Simulation summary

* monoclinic TaCu5 in C2/m: MACE-MPA-0 (machine-learned potential) (remark: without LO-TO splitting) top zone-centre optical mode 213 1/cm
* trigonal ordered Cd0.5Zn0.5Se0.75Te0.25 in P3m1: Stillinger-Weber (force field) (remark: without LO-TO splitting) top zone-centre optical mode 314 1/cm
* tetragonal UWN4 in P4/mmm: r2SCAN meta-GGA (remark: without LO-TO splitting) top zone-centre optical mode 752 1/cm
* rhombohedral BaPbBr in R-3m: rev-vdW-DF2 (remark: without LO-TO splitting) top zone-centre optical mode 122 1/cm
* monoclinic Au2HgSiS3Se in Cm: r2SCAN meta-GGA (remark: without LO-TO splitting) top zone-centre optical mode 505 1/cm
* Zn4BiAs2 in P1: PET-OMat-S (machine-learned potential) (remark: without LO-TO splitting) top zone-centre optical mode 226 1/cm
* rhombohedral Mn3Pt2Fe3 in R-3m: MACE-MPA-0 (machine-learned potential) (remark: not the ground state; without LO-TO splitting) top zone-centre optical mode 239 1/cm
* tetragonal VNi4S4 in I-42m: DFT (PBEsol) (remark: without LO-TO splitting) top zone-centre optical mode 472 1/cm
* tetragonal Cs2US4 in I4/mmm: r2SCAN meta-GGA (remark: without LO-TO splitting) top zone-centre optical mode 351 1/cm
* monoclinic RuTaO4 in P2/c: SevenNet-l3i5 (machine-learned potential) (remark: without LO-TO splitting) top zone-centre optical mode 739 1/cm
* orthorhombic BaYAlO4 in Imma: SevenNet-0 (machine-learned potential) (remark: without LO-TO splitting) top zone-centre optical mode 622 1/cm
* trigonal Cd2Hg4Se3Te3 in P3m1: Stillinger-Weber (force field) (remark: without LO-TO splitting) top zone-centre optical mode 240 1/cm
* Cd2Sn3O8 in C2/m: SevenNet-l3i5 (machine-learned potential) (remark: without LO-TO splitting) top zone-centre optical mode 613 1/cm
* trigonal Cs2MoI6 in P-3m1: DFT (PBEsol) (remark: without LO-TO splitting) top zone-centre optical mode 184 1/cm
* tetragonal BaLi4Y4 in I4/mmm: DFT (PBEsol) (remark: without LO-TO splitting) top zone-centre optical mode 308 1/cm
* tetragonal Ti3GeSi5 in I4mm: SevenNet-l3i5 (machine-learned potential) (remark: without LO-TO splitting) top zone-centre optical mode 353 1/cm
* AuSnSb in F-43m: DFT-LDA (remark: without LO-TO splitting) top zone-centre optical mode 103 1/cm
* tetragonal ordered Sn0.125Si0.875 in I-42m, on the lattice of GeSi7: GFN1-xTB (tight binding) (remark: without LO-TO splitting) top zone-centre optical mode 495 1/cm
* orthorhombic ordered Ta0.5Nb0.5W in Pmmm: SevenNet-0 (machine-learned potential) (remark: without LO-TO splitting) top zone-centre optical mode 189 1/cm
* Cr2ZnN in P63/mmc: DFT (PBEsol) (remark: without LO-TO splitting) top zone-centre optical mode 640 1/cm
* monoclinic C5H8F4N2O in C2/c, at 1.5 GPa: PET-OMat-S+D3(BJ) (machine-learned potential) (remark: without LO-TO splitting) top zone-centre optical mode 3074 1/cm
* Co3PdNi2 in P3m1: MACE-MPA-0 (machine-learned potential) (remark: without LO-TO splitting) top zone-centre optical mode 257 1/cm
* tetragonal Cs2SrCdSb2 in P-4m2: PET-OMAD-S (machine-learned potential) (remark: without LO-TO splitting) top zone-centre optical mode 161 1/cm
* CrCo4Al3 in P4/mmm: MACE-MPA-0 (machine-learned potential) (remark: without LO-TO splitting) top zone-centre optical mode 358 1/cm
* rhombohedral RaSnCl6 in R-3: PET-MAD-S 1.6+D3(BJ) (machine-learned potential) (remark: without LO-TO splitting) top zone-centre optical mode 294 1/cm
* tetragonal Ir3RuCu2 in P4mm: SevenNet-l3i5 (machine-learned potential) (remark: without LO-TO splitting) top zone-centre optical mode 229 1/cm
* YAg7O12 in Im-3: SevenNet-l3i5 (machine-learned potential) (remark: without LO-TO splitting) top zone-centre optical mode 500 1/cm
* rhombohedral BaNbSb2 in R-3m: PET-OMAD-S (machine-learned potential) (remark: without LO-TO splitting) top zone-centre optical mode 191 1/cm
* monoclinic Ti2ZrMoSe8 in C2/m: rVV10 (remark: without LO-TO splitting) top zone-centre optical mode 272 1/cm
* orthorhombic CaMgSn2O6 in Pmn21: MACE-MPA-0 (machine-learned potential) (remark: without LO-TO splitting) top zone-centre optical mode 702 1/cm
* trigonal TiMoAlC in P-3m1: PET-OMat-S (machine-learned potential) (remark: without LO-TO splitting) top zone-centre optical mode 656 1/cm
* rhombohedral Cu5Ge in R32: MACE-MPA-0 (machine-learned potential) (remark: without LO-TO splitting) top zone-centre optical mode 227 1/cm